Simulation summary

| Formula | Space group | Case | Theory | E_f [eV per atom] | expt. |
|---|---|---|---|---|---|
| AgGaTe2 | Pna21 | - | r2SCAN+rVV10 | -0.3 | AgGaTe2 (I-42d): formation enthalpy = -140.2 kJ/mol |
| Ca4O13Sb6 | Amm2 | - | hybrid DFT (HSE06) | -1.9 | - |
| NbO10ScTi2Zn2 | Pbcm | - | DFT (r2SCAN) | -2.9 | - |
| (N2O)(CF4)2(PF5)5 | R3m | - | r2SCAN+rVV10 | -2.4 | - |
| HfTi2Fe6Si3 | Immm | - | r2SCAN+rVV10 | -0.5 | - |
| CaO4Sr | C2 | - | r2SCANh | -2.1 | - |
| GaGe2Sb | I-42d | - | r2SCAN+rVV10 | 0.0 | - |
| Ba2OSb2Th | Immm | - | r2SCAN+rVV10 | -1.8 | - |
| Bi3O16SnTa3W | P-1 | - | DFT (r2SCAN) | -2.3 | - |
| Al6Tc | Cmcm | - | DFT (r2SCAN) | -0.3 | - |
| C5Hf4Ta2 | C2/m | - | DFT (r2SCAN) | -1.0 | - |
| N3Ta2 | P-4m2 | - | r2SCAN-L | -1.2 | - |
| LaTaO4 | P21 | - | hybrid DFT (HSE06) | -3.4 | - |
| As2CuLi4Na | P63mc | - | DFT (r2SCAN) | -0.6 | - |
| C7Ir2PtW8 | P-6m2 | - | DFT (r2SCAN) | -0.2 | - |
| KPt2In2 | I4/mmm | - | r2SCAN+rVV10 | -0.3 | - |
| orthorhombic Br3CsSn | - | - | HSE06+D3 | -1.3 | - |
| BiGe2Ni5 | P63/mmc | - | r2SCAN+rVV10 | -0.2 | - |
| KRhSb | P4/nmm | - | r2SCAN+rVV10 | -0.5 | - |
| N5RbZr4 | R-3m | - | r2SCAN+rVV10 | -1.7 | - |
| Ge8Pt7Y16 | Pm | - | DFT-PBEsol | -1.0 | - |
| PtZn3 | I4/mmm | - | r2SCAN+rVV10 | -0.4 | - |
| CsPd6S2 | P-3 | - | DFT (r2SCAN) | -0.3 | - |
| KMnO8W2 | P-1 | - | r2SCAN+U | -2.2 | - |
| Au2Ir2RhZr | C2/m | - | DFT (r2SCAN) | -0.5 | - |
| AgAsCaS3 | P213 | - | DFT (r2SCAN) | -0.9 | - |
| Mo2Na2S3 | P-1 | - | DFT (r2SCAN) | -1.0 | - |
| CaIr2Si2 | I4/mmm | - | DFT (r2SCAN) | -1.0 | - |
| I3Y | R-3 | no spin | r2SCAN+rVV10 | -1.6 | I3Y (R-3): formation enthalpy = -143.2 kcal/mol, or -1.552 eV/atom (298 K) |
| CrSnNbO6 | P42nm | - | DFT (r2SCAN) | -2.4 | - |
| Co2Zn | P43212 | - | DFT (r2SCAN) | 0.0 | - |
| Cu2Sc5Te8 | R-3m | - | rev-vdW-DF2 | -0.9 | - |